CrNbCN (P4/mmm, tetragonal)
functional: PBEsol
atomic volume: 9.9 Å³/atom

C13H11Br2N2Sb (Cm, monoclinic), +1% biaxial strain in the (001) plane
functional: PBEsol
calculated minimum direct energy gap: 1.982 eV

NbSCl2 (C2, monoclinic)
functional: PET-OMAD-S+D3(BJ) (machine-learned potential)
G_VRH: 24.64 GPa
Young's modulus E in the Hill approximation: 59.83 GPa
Poisson's ratio (Voigt–Reuss–Hill average): 0.214

Nb3CoBi (P21/m, monoclinic)
functional: PET-OMat-S (machine-learned potential)
lowest zone-center optical phonon frequency (negative if imaginary): 72.58 1/cm

RuNi5 (Amm2), +3.6% biaxial strain in the (010) plane, other dimensions held
functional: r2SCAN
remark: doubtful
E(ε) − E(0): 42.36 meV/atom
avg. in-plane stress (+ = tension): 15.50 GPa

CuAu-ordered CuInS2 (P-4m2), -1.6% biaxial strain in the (001) plane
functional: PBEsol
optical absorption threshold at 10 per micron: 1.640 eV
reflectance R at λ = 589 nm: 27.96 %
n(589 nm): 2.956
k (589 nm): 0.874
n(193 nm): 1.804
k (193 nm): 1.888
experiment: unstrained CuInS2 (chalcopyrite, I-42d): refractive index 2.6

KCoO2 (R-3m, rhombohedral)
functional: GW (G0W0@PBE)
calculated Eg: 1.80 eV

Ba2LaAcO4Br2 (Amm2, orthorhombic)
functional: B3LYP
calculated minimum direct energy gap: 4.792 eV
optical transition energy (median): 9.815 eV